First-principles data

formula, symmetry, theory, atomic volume [Å³ per atom]
AuScSSe, R3m, PBE, 20.7